{"formula": "Ba₂SrNa", "sg": "Cmmm, No. 65", "case": "keeping the Ba₂SrCa lattice", "xc": "OFR2", "density of states within about 0.2 eV of the Fermi level [states/eV per atom]": 1.308}
{"formula": "PtRh₃", "sg": "P4/mmm, No. 123", "case": "keeping the PtAu₃ lattice", "xc": "HISS", "density of states within about 0.2 eV of the Fermi level [states/eV per atom]": 1.070, "mean Fermi velocity [10⁵ m/s]": 4.743}
{"formula": "In₂AsN", "sg": "P4/mmm, No. 123", "case": "pressurized to 8 GPa", "xc": "AM05", "density of states within about 0.2 eV of the Fermi level [states/eV per atom]": 0.417, "mean Fermi velocity [10⁵ m/s]": 5.548}
{"formula": "TiZrCN", "sg": "R3m, No. 160", "case": "keeping the HfZrCN lattice", "xc": "r2SCAN+SOC", "density of states within about 0.2 eV of the Fermi level [states/eV per atom]": 0.340, "mean Fermi velocity [10⁵ m/s]": 6.044}
{"formula": "niobium disilicide", "sg": "Cmcm, No. 63", "xc": "v2-sregTM", "density of states within about 0.2 eV of the Fermi level [states/eV per atom]": 0.412}
{"formula": "KAg2", "sg": "Imma", "xc": "SOGGA", "density of states within about 0.2 eV of the Fermi level [states/eV per atom]": 0.335}
{"formula": "In2GaAs2Sb", "sg": "P3m1", "case": "+0.8% uniaxial strain along [0001]", "xc": "LDA", "density of states within about 0.2 eV of the Fermi level [states/eV per atom]": 0.069}
{"formula": "Nb2Ni", "sg": "I4/mcm", "xc": "r2SCAN", "density of states within about 0.2 eV of the Fermi level [states/eV per atom]": 1.095, "Drude plasma energy (mean over directions) [eV]": 3.926, "Drude plasma energy (in the basal plane) [eV]": 3.683, "Drude plasma energy (along c) [eV]": 4.372, "resistivity times mean free path, ρλ (mean over directions) [10⁻¹⁶ Ω m²]": 9.386, "resistivity times mean free path, ρλ (in the basal plane) [10⁻¹⁶ Ω m²]": 10.36}
{"formula": "YCuAg", "sg": "C2/m, No. 12", "xc": "r2SCAN", "density of states within about 0.2 eV of the Fermi level [states/eV per atom]": 0.478, "Drude plasma energy (mean over directions) [eV]": 4.278, "resistivity times mean free path, ρλ (mean over directions) [10⁻¹⁶ Ω m²]": 15.46}
{"formula": "Y4Te3", "sg": "R-3m", "xc": "LDA", "density of states within about 0.2 eV of the Fermi level [states/eV per atom]": 0.606}
{"formula": "Ag3Al5", "sg": "P2/m", "xc": "HSE06", "density of states within about 0.2 eV of the Fermi level [states/eV per atom]": 0.263}
{"formula": "ordered Ti₀.₂₅Zr₀.₇₅", "sg": "P4/mmm, No. 123", "case": "keeping the TiTa₃ lattice", "xc": "vdW-DF3-opt1", "density of states within about 0.2 eV of the Fermi level [states/eV per atom]": 1.230, "mean Fermi velocity [10⁵ m/s]": 4.047}
{"formula": "RuAl₃", "sg": "Pm3̄n, No. 223", "xc": "LAK", "density of states within about 0.2 eV of the Fermi level [states/eV per atom]": 0.344}
{"formula": "L10 VIr", "sg": "P4/mmm, No. 123", "xc": "PBEsol", "density of states within about 0.2 eV of the Fermi level [states/eV per atom]": 1.082, "mean Fermi velocity [10⁵ m/s]": 4.499}
{"formula": "HfAl₅", "sg": "Cmmm, No. 65", "case": "uniaxially strained by +2% along [001]", "xc": "r2SCAN-L", "density of states within about 0.2 eV of the Fermi level [states/eV per atom]": 0.547, "energy relative to the unstrained cell [meV/atom]": 1.459, "uniaxial stress, positive in tension [GPa]": 1.813}
{"formula": "Ti2RhNi", "sg": "P4/mmm", "case": "on the lattice of Sc2RhNi", "xc": "MS-PBEl", "density of states within about 0.2 eV of the Fermi level [states/eV per atom]": 1.474, "mean Fermi velocity [10⁵ m/s]": 2.507}